DFT results

Task: estimate the HSE06-D3(BJ)//r2SCAN+rVV10 result for the etch step (*N)3Si(NH2) + HF(g) + HF(g) → (*N)3SiF + HF(g) + NH3(g) (HF replacing NH2, with a second HF as the proton's relay) on β-Si3N4(10-10) with 4.5 NH2 and 4.5 NH per nm² (1.32 nm² cell) (remark: r2SCAN+rVV10 missed its lab check on barriers; a higher saddle may lie on the way; the saddle covers only a later part of the step; the saddle covers only part of the step).
Answer: activation energy from the adsorbed state 1.14 eV, transition-state energy minus the sum of the isolated reactant energies -0.71 eV and reverse activation barrier with respect to the adsorbed final state 1.08 eV

Task: estimate the ωB97X-D3(BJ) result for the gas-phase protolysis Ir(acac)(CO)2 + (CH3)2NNH2 → Ir(CH3N(CH3)NH)(CO)2 + Hacac (Hacac: acetylacetone (enol), acac: acetylacetonate).
Answer: r_Ir–N (new bond in product 1) 2.04 Å, BO_Mayer(Ir–N) of the new bond in product 1 1.22, Ir Hirshfeld charge (first product) 0.01 e, length of the newly formed H–O bond in the second product 1.01 Å and MBO(H–O) for the new bond in the second product 0.86

Q: What does hybrid DFT (HSE06) give for Cr on Hf's site in HfZrO4 (Pc) (polar orthorhombic phase, Hf and Zr in alternate (001) planes, charge -2, spin 2, about C1 symmetry, nucleus: O with 2 Zr at 2.06 to 2.18 Å and 1 Hf at 2.11 Å, 2.5 Å from the atom with the most spin)?
A: The smallest-magnitude principal value of the ¹⁷O hyperfine tensor is -6.14 MHz, the ¹⁷O HFC principal value A_ii (second largest in magnitude) is -6.36 MHz, the ¹⁷O A-tensor eigenvalue of largest magnitude is -9.49 MHz and the A_iso^core(¹⁷O) is 0.55 MHz.

Q: What does DFT (r2SCAN) give for an O atom (bonded to 2 In and 2 Ga; 2.99 Å from the defect) at an O vacancy holding two H (charge 0; as two H on metals; the missing O was bonded to 1 In, 1 Ga and 2 Zn; nearest metals Zn at 1.9 Å, Zn at 2.0 Å, In at 2.2 Å, Ga at 2.3 Å and Ga at 3.6 Å) in In-Ga-Zn oxide (amorphous, 1:4:1 metal atomic ratio) (remark: such values missed their lab check; a learned potential made the glass; includes a lasting rearrangement of the glass)?
A: The ¹⁷O C_Q is -2.74 MHz and the η_Q is 0.81.

Task: estimate the hybrid DFT (HSE06) result for a Ga vacancy near the interface of SiO2 on the polar faces of GaN (3.9 Å into the GaN from interface 2, the N face, (000-1), of GaN against SiO2, at a site bonded to 4 N) (remark: one site in one model; this method missed its lab check).
Answer: Franck–Condon (vertical) charge transition level, 0 → -1, above the GaN valence band edge 1.90 eV, relaxation energy after the vertical transition from charge 0 to -1 0.59 eV, Franck–Condon (vertical) charge transition level, -1 → 0, above the GaN valence band edge 0.81 eV, relaxation energy after the vertical transition from charge -1 to 0 0.50 eV and ΔQ = (Σ m_i ΔR_i²)^½ between charge states 0 and -1 2.8 amu^½ Å

Q: What does HSE06 on r2SCAN geometries give for an O atom (neighbours Zn at 1.92 Å (which has 3 O), Zn at 1.99 Å (3 O), Zn at 2.01 Å (4 O), Zn at 2.09 Å (4 O); 2.86 Å from the defect) at an O vacancy holding one H (charge -1; as H on metal; the missing O was bonded to 1 Ga and 2 Zn; nearest metals Ga at 1.8 Å, Zn at 1.9 Å, Zn at 2.5 Å, Ga at 2.9 Å and Zn at 3.4 Å) in amorphous In-Ga-Zn oxide (In:Ga:Zn = 1:3:6) (remark: such values missed their lab check; a learned potential made the glass; it may ionize in a larger cell; metals trap two of the electrons, and in HSE06 such forms are almost never as stable as charge +1)?
A: The ¹⁷O C_Q is -3.47 MHz and the η_Q is 0.16.

Task: estimate the r2SCAN+rVV10//rev-vdW-DF2 result for the surface reaction CH3OH_ads → CH3O_ads + H_ads on RuAl(110), Al/Ru termination (remark: not checked against measurements; the slab's lower magnetic state isn't used).
Answer: reaction energy for separately adsorbed reactants and products -1.05 eV

Task: estimate the DD-PBE0 on HSE06 geometries result for a missing nitrogen atom paired with a zinc-for-aluminum substitution (VN–ZnAl) in wurtzite aluminum nitride (charge +1, spin 1/2, about Cs symmetry, nucleus: N with 4 Al at 1.84 to 1.92 Å, 1.84 Å from the atom with the most spin, mean of 2 alike).
Answer: isotropic hyperfine parameter A_iso of ¹⁴N 5.05 MHz, ¹⁴N dipolar HFCC A_dip (A∥ = A_iso + 2A_dip) 1.28 MHz, C_Q(¹⁴N) 0.38 MHz and local spin population from Voronoi analysis 0.025 electrons

Task: estimate the transition-state theory with Eckart tunneling on PBE0-D3(BJ)//ωB97X-D3(BJ) result for the gas-phase ligand exchange Ru(MeCp)2 + AlCl3 → Ru(MeCp)Cl + Al(MeCp)Cl2 (remark: not checked against measurements; in ωB97M-V at 300 °C it's limited by the products' separation, so only an upper bound).
Answer: log₁₀ of the rate coefficient in cm³ molecule⁻¹ s⁻¹ at 100 °C in the high-pressure limit -39.8, log₁₀ of the rate coefficient in cm³ molecule⁻¹ s⁻¹ at 200 °C in the high-pressure limit -33.0, log₁₀ of the rate coefficient in cm³ molecule⁻¹ s⁻¹ at 300 °C in the high-pressure limit -28.5 and log₁₀ of the rate coefficient in cm³ molecule⁻¹ s⁻¹ at 400 °C in the high-pressure limit -25.4

Q: What does hybrid DFT (HSE06) give for near-interface C_O in an a-Al2O3/a-InGa3Zn2O8 stack (distance from interface 1 into the amorphous InGa3Zn2O8: 5.9 Å) (remark: one site in one model; shallow levels aren't counted; includes a wider rearrangement of the stack)?
A: The stable charge q between the valence and conduction band edges of a-InGa3Zn2O8 is 6 e.

Q: What does hybrid DFT (HSE06) give for B on N's site in BN (F-43m) (charge +1, spin 1/2, about Cs symmetry, nucleus: B with 4 N at 1.55 to 1.59 Å, 3.85 Å from the atom with the most spin) (remark: the ground state is unsure; in a test radical the isotropic part was over 25% off the all-electron value)?
A: The isotropic hyperfine parameter a for ¹¹B is 8.03 MHz and the dipolar hyperfine coupling T of ¹¹B (A∥ = a_iso + 2T) is 2.08 MHz.

Task: estimate the optB86b-vdW result for a bilayer of GaSe-type Ga2SeTe (Se-Ga-Ga-Te from the bottom) on SnSe2 in AbC AccA stacking (stacking sequence read from the bottom up, capital letters denote anions, lattice-matched by strain) (remark: not checked against measurements; rough, as the gap is nearly or fully closed).
Answer: valence-band maximum (VBM) vs. vacuum above the slab -5.036 eV and CBM vs. vacuum (top surface) -4.980 eV

Task: estimate the r2SCAN molecular dynamics result for one impact of a neutral 25 eV Xe atom on Mo(110) + 0.5 ML O (3-fold hollow, 2×1) (incident along the normal, on a line that passes 0.97 Å from Mo 0.1 Å below the top and 1.70 Å from Mo at the top, slab at 0 K) (remark: one trajectory, not a mean).
Answer: max. Xe depth relative to the highest host atom (positive below, negative above) -1.00 Å, distance of closest approach between the projectile and any Mo atom 1.96 Å, distance of closest approach between the projectile and any O atom 2.66 Å, highest recoil energy among the slab's molybdenum atoms 9.67 eV and highest recoil energy among the slab's oxygen atoms 0.35 eV

Q: What does r2SCAN+rVV10 give for DB_As (back bonds to two Ga) near the interface between Al2O3 and (001)-oriented GaAs with As termination (0.7 Å into the GaAs from interface 1, the upper As-terminated (001) face of GaAs against Al2O3, total charge 0, reaction: As-H + H′2 → As-H′ + HH′) (remark: one path at one site in one model; an end point may not be fully relaxed; not checked against measurements)?
A: The IS energy vs. isolated neutral passivated site + H2(g) is 0.28 eV.

Task: estimate the RPBE//rev-vdW-DF2 result for *NH3 + *I → *NH2 + *HI on the mixed Co/Si-terminated CoSi2(110) surface.
Answer: activation energy relative to the separately adsorbed reactants 1.48 eV

Task: estimate the LAK on r2SCAN geometries result for an O atom (bonded to 3 In and 1 Ga; 2.37 Å from the defect) at interstitial H (charge -1; as a hydroxyl; nearest metals In at 2.1 Å, In at 2.4 Å, In at 2.4 Å, In at 2.7 Å and In at 2.8 Å) in In-Ga-O in the amorphous phase (In:Ga at. ratio 2:1) (remark: such values missed their lab check; a learned potential made the glass; the structure isn't a minimum in HSE06; it may ionize in a larger cell; metals trap two of the electrons, and in HSE06 such forms are almost never as stable as charge +1).
Answer: ¹⁷O C_Q 2.84 MHz

Q: What does r2SCAN+rVV10 give for Ti at the coincidence interface between Cu(111) and bilayer graphene (most compressed Cu site, substitutional, solute density 1 per 0.66 nm², matching ratio 12:13 surface cells, θ = 16.1°, graphene strain of -1.5% and -1.5%) (remark: not checked against measurements; an idealized interface, with no sites tried inside the graphene)?
A: The energy of the segregated solute minus that of the solute on a substitutional site in bulk Cu is 0.00 eV.

Q: What does r2SCAN on HSE06 geometries give for N on O's site next to Y on Zr's site in ZrSiO4 (I41/amd) (charge 0, spin 1, about Cs symmetry, nucleus: O with 1 Si at 1.63 Å and 2 Zr at 2.15 to 2.30 Å, 2.6 Å from the atom with the most spin, mean of 2 alike)?
A: The eQV_zz/h at the ¹⁷O nucleus is -2.22 MHz and the local spin population from Voronoi analysis is 0.071 electrons.

Q: What does rev-vdW-DF2//r2SCAN+rVV10 give for the etch step *HfF4 + HF(g) → *HfF4-F + H (on 1 O), where F is shared with Hf (HF splitting its H-F bond) on a-HfO2 with 6.7 F/nm² (bonded neighbors of one Hf in the initial state: O (1.96, 2.03, 2.03 Å), F (2.16, 2.18, 2.25, 2.43 Å), lateral cell area 1.19 nm²) (remark: not checked against measurements; one patch of a glass that a learned potential made; one site of one small amorphous model; other bonds change too; the product isn't quite the equation's; the surface is metastable, as it has a lower form)?
A: The ΔE from the separated reactants to the product is -0.69 eV.

Task: estimate the DFT (r2SCAN) result for Y,W co-doped antipolar orthorhombic Pbca HfO2 with 6.25% Y and 3.12% W on the cation sites (0 GPa, Hf29Y2WO64 quasirandom supercell, single configuration) (remark: not checked against measurements).
Answer: energy difference from the polar Pca2_1 phase, E − E(Pca2_1) -15.6 meV per formula unit

Q: What does r2SCAN with HSE06 band edges give for a chromium-for-zinc substitution (CrZn) in zincblende zinc sulphide (F-43m, cubic) (remark: a charge may not be stable; this method missed its lab check)?
A: The highest stable charge q is 2 e.

Task: estimate the PBEsol ΔSCF on HSE06 geometries result for a C atom (bonded to 1 C at 1.58 Å and 3 Si at 1.91 to 1.95 Å; 1.7 Å from the defect's centre; 3.2 Å into the 4H-SiC from the interface at the C face (000-1) of 4H-SiC) at a Si vacancy (charge +1; spin moment 1 μB; 3.8 Å into the 4H-SiC from the interface at the C face (000-1) of 4H-SiC) in a stack of SiO2 on the polar faces of 4H-SiC (remark: atoms' shifts narrowly missed their lab check; one small model of the interface; atoms move off their sites).
Answer: C 1s core-level shift in the initial-state approximation, relative to the average for atoms inside the 4H-SiC in the absence of the defect 1.22 eV and final-state (FS) part of the carbon 1s photoemission line shift from the interior average of the 4H-SiC in the absence of the defect -0.07 eV

Q: What does ωB97X-D3(BJ) give for gaseous RhH(C2H4)(acac)(PH2) (acac: acetylacetonate)?
A: The net dipole moment is 1.77 D.

Q: What does HSE06//r2SCAN+rVV10 give for initially bare Si(100), with buckled dimers (p(2×2)), after adsorbing 3.4 N per nm² (1.18 nm² cell) (remark: a rebuilt layer, which a real surface needn't reach; r2SCAN+rVV10 missed its lab check on level shifts)?
A: The E_VBM − E_vac for the upper half of the slab is -5.22 eV and the CBM of the slab's upper half vs. vacuum is -4.20 eV.